DFT results

| Formula | Case | Functional | Remark | Infrared intensity (per cell, summed over both in-plane directions) [km/mol] |
|---|---|---|---|---|
| (101)-oriented alpha-cristobalite SiO₂ with 4.9 Q3 Si-OH surface sites per nm² | band of the B-O stretch of O bonded to B and Si (one mode per cell) at the reacting site after the step O-H* + BCl3 → O-BCl2* + HCl, 1.6 nm² surface cell | GGA-PBEsol | not checked against measurements; the product may have lower forms; rough, from few k-points | 93 |